Computed values

crystal, symmetry, theory, remark, result
KAgF3, #62, DFT (r2SCAN), -, hole effective mass along a 0.92 mₑ; hole effective mass along [001] 0.93 mₑ
Ag8AuIn2, C2/m, DFT (r2SCAN), -, mean atoms-in-molecules (AIM) charge on Ag -0.04 e; mean atoms-in-molecules (AIM) charge on Au -0.39 e; mean atoms-in-molecules (AIM) charge on In 0.37 e
Zr10CoSb5, #97, DFT (r2SCAN), -, bulk modulus B0 119 GPa
FeAmO3, #62, r²SCAN+U, -, "number of 2p electrons per oxygen atom in filled states 5.0; oxygen 2p band centre (filled states only, valence band top at zero) -4.08 eV"
Fe2VTe3, #11, r²SCAN+rVV10, -, DOS(EF) 0.18 per eV per atom
Ti9ZnAl2, #123, DFT (r2SCAN), "metallic, and in good metals electrons carry most of the heat", ratio of bulk modulus to shear modulus 1.68; longitudinal wave velocity 6.49 km/s; transverse acoustic velocity 3.74 km/s; average sound velocity 4.15 km/s; Debye temperature (ΘD) 486 K; minimum lattice contribution to the thermal conductivity 1.2 W/mK
SrAuZn3, #107, DFT (r2SCAN), -, 4d-projected local density of states at the Fermi level per eV per strontium atom 0.84; 5d-projected local density of states at the Fermi level per eV per gold atom 0.058; 3d-projected local density of states at the Fermi level per eV per zinc atom 0.006
Hf2Pd9Pt, #123, DFT (r2SCAN), -, atomic volume 15.6 A^3/atom